DFT results

| Compound | Space group | System | Functional | Result |
|---|---|---|---|---|
| Zr2AgS4 | Fd-3m, cubic | selenium-on-sulfur substitution, substitution level 1/32 | r²SCAN-L | near-Fermi-level density of states (DOS, window half-width ≈ 0.4 eV) 0.425 states/eV per atom |
| Cr4GeSe8 | F-43m | neutral Se vacancy (3-fold site), 26-atom cell | r²SCAN+rVV10 | near-Fermi-level density of states (DOS, window half-width ≈ 0.4 eV) 0.179 states/eV per atom; spin polarization P close to the Fermi level 40.19 %; net magnetic moment of the simulation cell (spin only) 24.31 μB; largest single-site spin moment (m_max) 3.242 μB |